Calculated properties

| formula | symmetry | system | theory | remark | result |
|---|---|---|---|---|---|
| orthorhombic MgZnSn | Cmc2₁, no. 36 | - | LDA | doubtful | electronic density of states near the Fermi level (within about 0.4 eV) 0.267 states/eV per atom |
| D019 MoCo3 | P63/mmc | - | r2SCAN+rVV10 | - | electronic density of states near the Fermi level (within about 0.4 eV) 0.699 states/eV per atom; spin polarisation in the vicinity of the Fermi level 3.10 %; maximum local spin moment 0.789 μ_B |
| tetragonal Mg₂Si | P4/nmm, no. 129 | neutral Si vacancy, 24-atom cell | rSCAN | doubtful | electronic density of states near the Fermi level (within about 0.4 eV) 0.239 states/eV per atom |
| L12 ZrAl₃ | Pm-3m, no. 221 | vanadium substitutional on Zr, 1 in 8 | GGA-PBEsol | - | electronic density of states near the Fermi level (within about 0.4 eV) 0.495 states/eV per atom |
| monoclinic Y₃Ag₂Ga | C2/m, no. 12 | - | HISS | - | electronic density of states near the Fermi level (within about 0.4 eV) 0.559 states/eV per atom |
| triclinic HfZr₃V₂N₆ | P-1, no. 2 | neutral N self-interstitial, 24-atom cell | r²SCAN | - | electronic density of states near the Fermi level (within about 0.4 eV) 0.325 states/eV per atom |
| monoclinic LaFe₄Al₈ | C2/m, no. 12 | Ga substitutional on Al (10-fold site), 1 in 16 | vdW-DF-C09 | - | electronic density of states near the Fermi level (within about 0.4 eV) 0.629 states/eV per atom; spin polarisation in the vicinity of the Fermi level -32.81 %; total spin moment m_s of the cell 11.28 μ_B; maximum local spin moment 1.494 μ_B |
| Zn2In2PNO2 | Pm | - | PBEsol+D3 | - | electronic density of states near the Fermi level (within about 0.4 eV) 0.075 states/eV per atom |